First-principles data

Formula; Space group; System; Method; Remark; Result
amorphous In2O3; -; "O atom (neighbours In at 2.03 Å (which has 5 O), In at 2.19 Å (6 O), In at 2.21 Å (6 O), In at 2.22 Å (5 O); 2.58 Å from the defect) at an O vacancy (charge +2; the missing O was bonded to 4 In; nearest metals In at 1.9 Å, In at 2.3 Å, In at 2.6 Å, In at 2.8 Å and In at 3.0 Å), 1 eV broadening, energy scale calibrated to ZnO's measured peak"; r2SCAN with a full core hole; "such values missed their lab check; a learned potential made the glass"; "onset of the O K-edge absorption (where the cross-section reaches 0.25 Mb) 532.05 eV; centroid of the O K-edge absorption (over 528 to 548 eV) 537.90 eV; peak energy of the O K-edge absorption (1st of 2 peaks) 534.4 eV; peak energy of the O K-edge absorption (2nd of 2 peaks) 536.2 eV"
a free-standing (001) film of 6 cation layers cut from polar orthorhombic (Pca21) Hf0.5Zr0.5O2; -; polar axis c, Hf and Zr in alternate planes, 1×2 cell, with 3 × (OH⁻ added on the positive face and H⁺ added on the negative face) per 53 Å² cell; LDA on r2SCAN+rVV10 geometries; "not checked against measurements; sensitive to the arrangement of H"; vacuum level at the polarization's positive face minus that at its negative face 0.63 eV
reaction Ir(MeCp)(chd)* → Ir(chd)* + (MeCp)* on Ir(111); -; chd: 1,3-cyclohexadiene; RPBE//rev-vdW-DF2; "the path may rise further; only an estimate, as no saddle converged"; energy of the transition state relative to the gas-phase reactant 1.55 eV
niobium monosulfide; P-6m2; -; r²SCAN; not checked against measurements; "share of the projected density of states at the Fermi level (Nb p orbitals) 1 %; share of the projected density of states at the Fermi level (Nb d orbitals) 87 %; share of the projected density of states at the Fermi level (S s orbitals) 1 %; share of the projected density of states at the Fermi level (S p orbitals) 7 %; share of the projected density of states at the Fermi level (S d orbitals) 4 %"
a-InGaZnO4 (cooling rate 3 K/ps); -; "In atom (neighbours O at 2.12, 2.12, 2.27, 2.40 and 2.46 Å; H at 1.75 Å; nearest metal In at 3.23 Å; 1.75 Å from the defect) at an O vacancy holding one H (charge -1; as H on metal; the missing O was bonded to 2 In and 1 Ga; nearest metals Ga at 1.5 Å, In at 1.8 Å, In at 2.3 Å, Zn at 3.1 Å and Zn at 3.2 Å)"; LAK on r2SCAN geometries; "such values missed their lab check, which had only other elements; a learned potential made the glass; it may ionize in a larger cell; metals trap two of the electrons, and in HSE06 such forms are almost never as stable as charge +1"; "quadrupole coupling C_Q of ¹¹⁵In -237 MHz; field-gradient asymmetry η 0.09"
dried amorphous SiO2, with strained, exposed Si and 1.4 free OH per nm²; -; "C atom (bonded to 2 H and 2 C; C-C 1.51 to 1.53 Å) of intact adsorbed BuOH, coverage 0.69 per nm²"; r2SCAN ΔSCF on r2SCAN+rVV10 geometries; "its lab check passed, but had no case like this; one small patch, and a learned potential made the glass; the surface is metastable, as it has a lower form"; core-level C 1s binding energy (from the vacuum level of the adsorbate-free surface, calibrated to one measured line) 291.48 eV
gaseous InMe(tBu); -; name: (tert-butyl)(methyl)indium; binary-encounter-Bethe (BEB) theory on Hartree-Fock orbitals with an ωB97M-V threshold; not checked against measurements; "total electron-impact ionization cross section at 50 eV 17.5 Å²; total electron-impact ionization cross section at 70 eV 18.4 Å²; total electron-impact ionization cross section at 100 eV 17.8 Å²; total electron-impact ionization cross section at 200 eV 14.1 Å²; total electron-impact ionization cross section at 500 eV 8.37 Å²; total electron-impact ionization cross section at 1000 eV 5.11 Å²"
cleavage of the Ge–Si bond by aqueous HF2⁻ in the GeH(SiH3)(OH)-SiH3 cluster model of SiGe; -; direct mechanism with no adduct intermediate, 3 additional explicit waters, etchant concentration 1 mol/L; PBE0-D3(BJ)/SMD//B3LYP-D4; this method missed its lab check; "Gibbs energy of the reactant complex relative to the separated reactants (25 °C) 19.1 kJ/mol; Gibbs energy of the transition state relative to the separated reactants (Ge-F forms, Ge-Si breaks and H transfer, 25 °C) 144.2 kJ/mol; Gibbs energy of the product complex relative to the separated reactants (25 °C) 14.4 kJ/mol"
reaction Ti(N(CH3)2)2(NH2)* + H* → Ti(N(CH3)2)(NH2)* + HN(CH3)2* on N/Ti-terminated TiN(100); -; -; rev-vdW-DF2; "the saddle is only one stage's, and another may be higher; DFT didn't follow the whole path"; "Ti-N distance in the transition state (breaking bond) 2.20 Å; N-H distance in the transition state (forming bond) 1.33 Å; magnitude of the transition state's imaginary frequency (rigid slab) 1299 cm-1; net Bader charge on the adsorbate in the transition state 0.38 e; zero-point correction to the forward barrier 0.05 eV"
single H2O inserted into amorphous In-Ga-Zn oxide (2:3:1 cation ratio) as an intact molecule or an OH pair; -; at a site beside a void where it rests at charge 0 as two hydroxyls, with O bonded to Ga at 1.93 Å, In at 2.21 Å, and O bonded to Zn at 2.04 Å, In at 2.19 Å; DD-PBE0; "a learned potential made the glass; not checked against measurements, and a related check on crystals missed; one site in one model"; energy as two hydroxyls less that as the whole molecule -1.00 eV
tantalum hemicarbide; P-3m1; Mo atom occupying a Ta lattice site (MoTa); PBEsol on r2SCAN geometries; not checked against measurements; solution energy (against bulk Mo and bulk Ta) 0.74 eV
Si substituting for Co at the coincidence interface of Si-terminated CoSi2(111) with Ta-terminated WC-type TaN(0001); -; 1 antisite/0.86 nm², 7:12 surface-cell match, twist angle 10.9°, strain in TaN of -2.2% and -2.2%; GGA-PBEsol; "the same calculation in r2SCAN missed its lab check; an idealized interface, with no sites tried inside the TaN; the conductor would break within itself first"; Rice-Wang change in the work of separation per antisite atom (negative if embrittling) (antisite atom on the TaN fracture surface) 0.27 eV